compound, case, method, remark, highest filled level relative to the polar Pca21 phase's (aligned at the anions) [eV], lowest empty level relative to the polar Pca21 phase's (aligned at the anions) [eV]
antipolar Pbca HfO2 co-doped with 12.5% Y and 6.25% Ti on the cation sublattice and charge-compensated by 3.12% vacancies on the O sublattice, "stress-free, one quasi-random Hf26Y4Ti2O62 cell", HSE06 on r2SCAN+rVV10 geometries, not checked against measurements; the polar phase is strongly distorted, -0.07, -0.28